When hexagonal Ta2WVP4 in P-6m2 is calculated with DFT (PBEsol), the density of states within about 0.2 eV of the Fermi energy is 0.355 states/eV per atom, the Hill-averaged shear modulus G_H is 138.1 GPa, the Hill Young's modulus E_H is 341.9 GPa, the elastic constant C11 is 323.4 GPa, the elastic constant C12 is 112.5 GPa and the elastic constant C13 is 173.2 GPa.
When Hg2AlBiO6 in R3 is calculated with WC, the density of states within about 0.2 eV of the Fermi energy is 0.413 states/eV per atom.
When Sr2NiCu in R3m is calculated with SCAN+rVV10, the density of states within about 0.2 eV of the Fermi energy is 0.732 states/eV per atom.
When tetragonal MgZr2Sn in P4/mmm is calculated with vdW-DF-C09, the density of states within about 0.2 eV of the Fermi energy is 0.776 states/eV per atom and the ⟨v_F⟩ is 4.246 10⁵ m/s.
When orthorhombic InGa2Si in Pmmm is calculated with r2SCAN+SOC (remark: doubtful: the k-mesh, or the interpolation on it, may be too coarse), the density of states within about 0.2 eV of the Fermi energy is 0.398 states/eV per atom and the ⟨v_F⟩ is 9.945 10⁵ m/s.
We ran SCAN+rVV10 on SrCaPt2Cd in Imm2 and found that its density of states within about 0.2 eV of the Fermi energy is 0.417 states/eV per atom.
We ran r2SCAN meta-GGA on monoclinic Ta2NbC2 in C2/c and found that its density of states within about 0.2 eV of the Fermi energy is 0.352 states/eV per atom.
We ran r2SCAN meta-GGA on monoclinic BiTeSe in C2/m (at the lattice parameters of SbTeSe) and found that its density of states within about 0.2 eV of the Fermi energy is 0.381 states/eV per atom.
When NbVRh2Pt2Zn2 in C222 is calculated with HSE06 hybrid DFT, the density of states within about 0.2 eV of the Fermi energy is 0.281 states/eV per atom, the spin polarization near E_F is -12.91 % and the highest spin magnetic moment among all atomic sites is 1.600 μ_B.
When orthorhombic SrSi (strontium monosilicide) in Pnma is calculated with OFR2, the density of states within about 0.2 eV of the Fermi energy is 0.297 states/eV per atom.
When tetragonal Ti3RuAg4 in P4/mmm (at the lattice parameters of Ti3RuPd4) is calculated with r2SCAN meta-GGA, the density of states within about 0.2 eV of the Fermi energy is 0.608 states/eV per atom and the highest spin magnetic moment among all atomic sites is 0.706 μ_B.
When W3Ge in Pm-3n is calculated with DFT (PBEsol), the density of states within about 0.2 eV of the Fermi energy is 0.466 states/eV per atom.
When hexagonal LaPdSi in P-6m2 (+1.2% strain applied along the [1-100] axis) is calculated with vdW-DF-cx (remark: doubtful: it relaxed to a cell whose proportions differ from the given one's by over 8%), the density of states within about 0.2 eV of the Fermi energy is 0.713 states/eV per atom, the ⟨v_F⟩ is 3.729 10⁵ m/s, the strain-induced change in total energy is 0.435 meV per atom and the tension-positive uniaxial stress is 0.713 GPa.
When Hf2AlSi2 in Immm is calculated with DFT (PBEsol), the density of states within about 0.2 eV of the Fermi energy is 0.400 states/eV per atom, the Hill-averaged shear modulus G_H is 86.58 GPa, the Hill Young's modulus E_H is 217.1 GPa, the Poisson's ratio (Hill) is 0.254, the longitudinal sound velocity v_l (polycrystalline) is 5.427 km s⁻¹ and the polycrystalline shear wave velocity is 3.117 km s⁻¹.
We ran BEEF-vdW on AuZn5 in P-62m and found that its density of states within about 0.2 eV of the Fermi energy is 0.247 states/eV per atom.
When V4GaGe in P4/mmm is calculated with r2SCAN meta-GGA, the density of states within about 0.2 eV of the Fermi energy is 0.708 states/eV per atom, the unscreened plasma energy averaged over polarisation directions is 3.111 eV, the free-carrier plasma energy in the ab plane is 3.490 eV, the ħω_p,c is 2.162 eV, the ρ × λ (directional average) is 15.79 10⁻¹⁶ Ω m² and the basal-plane ρλ is 12.55 10⁻¹⁶ Ω m².
When orthorhombic Ti3Ru in Immm ((001)-plane biaxial strain: +1%) is calculated with HSE06 hybrid DFT, the density of states within about 0.2 eV of the Fermi energy is 0.738 states/eV per atom, the ⟨v_F⟩ is 3.163 10⁵ m/s, the strain-induced change in total energy is 3.059 meV per atom and the mean in-plane stress σ_∥ (positive = tensile) is 3.068 GPa.
We ran r2SCAN meta-GGA on PrAgO in P4/nmm and found that its density of states within about 0.2 eV of the Fermi energy is 1.071 states/eV per atom, its spin polarization near E_F is 83.77 % and its highest spin magnetic moment among all atomic sites is 1.932 μ_B.
When Au3InSnBi in R3 is calculated with HISS+SOC, the density of states within about 0.2 eV of the Fermi energy is 0.297 states/eV per atom.
When rhombohedral Ti2W5 in R-3m is calculated with HISS, the density of states within about 0.2 eV of the Fermi energy is 0.636 states/eV per atom.
We ran DFT (PBEsol) on B19 TiAu in Pmma (+1.5% (001) biaxial strain, out-of-plane dimension fixed) (remark: doubtful: the average over energy may be far from the value at the Fermi level itself, and can even change the other way) and found that its density of states within about 0.2 eV of the Fermi energy is 1.021 states/eV per atom.
We ran AM05 on CV2 in P-3m1 (+5.4% shear strain between [0001] and [1-100]) and found that its density of states within about 0.2 eV of the Fermi energy is 0.551 states/eV per atom, its ⟨v_F⟩ is 2.748 10⁵ m/s, its strain-induced change in total energy is -0.038 meV per atom and its shear stress component is -0.143 GPa.
We ran DFT (PBEsol) on tetragonal Ti4PtPd in P4/mmm and found that its density of states within about 0.2 eV of the Fermi energy is 0.600 states/eV per atom, its Hill-averaged shear modulus G_H is 75.60 GPa, its Hill Young's modulus E_H is 196.8 GPa, its elastic constant C11 is 253.2 GPa, its elastic constant C12 is 125.6 GPa and its elastic constant C13 is 130.7 GPa.
We ran DFT-LDA on HfTaNbC3 in Imm2 (-1% uniaxial strain along [100]) and found that its density of states within about 0.2 eV of the Fermi energy is 0.303 states/eV per atom.